Computed values

| compound | space group | case | theory | remark | result | experiment |
|---|---|---|---|---|---|---|
| Mn$_{3}$S$_{2}$Se | Immm, no. 71 | (010) slab, film thickness 4.9 Å | PET-OMat-S (machine-learned potential) | - | surface energy σ 0.24 J m-2 | - |
| cubic K$_{2}$SiF$_{6}$ | - | (110) slab, film thickness 11.4 Å | HSE06@PBE | - | ionisation energy 10.11 eV | - |
| TiAl$_{2}$ | Cmmm, no. 65 | (010) slab, film thickness 12.1 Å | PBEsol | - | work function Φ 4.33 eV | - |
| BN | Fmm2 | sheet, 1 layer | non-SCC DFTB+LJ (tight binding) | doubtful: it includes the strain energy of another functional's geometry | cleaving energy 0.55 J m-2 | - |
| Si3SnGe2 | Cm | - | PBEsol | - | average distance d$_{avg}$ from Ge to the 4 nearest atoms 2.467 Å; average distance d$_{avg}$ from Sn to the 4 nearest atoms 2.562 Å | - |
| Ni2GeSi | Pmc21 | (010) surface, 11.2 Å film | PBE | - | near-Fermi-level density of states (DOS, window half-width ≈ 0.2 eV) 0.500 states/eV per atom | - |
| LaZrBr2 | R3m | sheet, 2 layers | PBE+D3(BJ) | doubtful | work function Φ 4.18 eV | - |
| cubic CdF$_{2}$ | - | (110) slab, film thickness 9.5 Å | r²SCAN+D3(BJ) | - | ionisation energy 7.60 eV | CdF2 (Fm-3m): ionisation energy 11.7 eV (photoemission threshold, UPS) |
| ordered Al$_{1.5}$Ga$_{0.5}$PN | Cmc2$_{1}$, no. 36 | - | PBE | doubtful: the gap is so narrow that the bands may be inverted | hole conductivity effective mass (directional harmonic mean) 0.478 m_0 | - |
| Mn$_{3}$CoPt$_{2}$Ni$_{2}$ | C2/m, no. 12 | - | PBEsol | - | average volume per atom 12.5 Å3/atom | - |
| YLiSi | P-62m, no. 189 | (10-10) slab, film thickness 18.0 Å | PET-OMAD-S (machine-learned potential) | - | surface energy σ 1.38 J m-2 | - |
| CoFe | P-6m2 | - | PBE | - | net spin moment 2.06 μB per atom | CoFe (CuZn type, Pm-3m): saturation moment per atom 2.35 μB (0 K, ordered state) |
| ScInO3 | R3c | - | PBEsol | - | ΔE$_{f}$ -2.60 eV/atom | - |
| GeSiCSn | P3m1, no. 156 | (11-20) slab, film thickness 7.4 Å | PBEsol | - | calculated direct gap E$_{g}$,dir 0.257 eV | - |
| TaWMoP$_{3}$ | P3m1, no. 156 | - | PBEsol | - | near-Fermi-level density of states (DOS, window half-width ≈ 0.2 eV) 0.438 states/eV per atom; G$_{Hill}$ 139.5 GPa; VRH Young's modulus 349.6 GPa; c$_{11}$ 344.6 GPa; c$_{12}$ 137.8 GPa; c$_{13}$ 178.0 GPa | - |
| HfTi3O8 | C222 | S substituting for O (site 1 of 3), 1 in 24 | PBEsol | - | calculated largest eigenvalue gap in the neighborhood of the Fermi level 1.344 eV; calculated energy gap between occupied and unoccupied states 1.344 eV | - |
| ordered Cs$_{2}$Sb$_{1.5}$As$_{0.5}$P | Cm, no. 8 | - | r2SCAN | doubtful: it includes the strain energy of another functional's geometry | Cs$_{4}$Sb$_{3}$P$_{3}$–Cs$_{4}$Sb$_{3}$As$_{3}$ mixing energy (Cm endmembers as reference) 17.74 meV per atom | - |
| TaNbAl6 | C2/m | Sn substituting for Al (site 3 of 7), 8.33% Sn | PBEsol | - | unit-cell parameter a 14.43 Å; length of lattice vector b 3.861 Å; c 9.421 Å; average bond length at the dopant site (12 nearest neighbors) 2.901 Å; ΔV$_{atom}$/V$_{atom}$ 2.607 % | - |
| Pd | - | (111) slab, film thickness 4.5 Å | RPBE | - | near-Fermi-level density of states (DOS, window half-width ≈ 0.2 eV) 2.368 states/eV per atom | - |
| HfGeSi2O8 | C222 | - | PBEsol | - | mean high-frequency relative permittivity 3.779; orientationally averaged refractive index in the long-wavelength limit 1.944 | - |
| VNbO$_{4}$ | P-42$_{1}$m, no. 113 | (100) slab, film thickness 7.0 Å | PBEsol | - | work function Φ 5.24 eV | - |
| Na$_{3}$AgGe$_{2}$S$_{6}$ | P1, no. 1 | - | r²SCAN0 | doubtful: it includes the strain energy of another functional's geometry | Ag$_{2}$GeS$_{3}$–Na$_{2}$GeS$_{3}$ mixing energy (Cmc21 endmembers as reference) 8.805 meV per atom | - |
| YCoGa$_{5}$ | P4/mmm, no. 123 | $\mathrm{Zr_{Y}}$ defect, sublattice concentration 1/4 | PBEsol | - | near-Fermi-level density of states (DOS, window half-width ≈ 0.4 eV) 0.345 states/eV per atom | - |
| W | - | (001) film, about 14 Å thick, with Au for the outermost W | PBE | - | work function Φ 4.81 eV | - |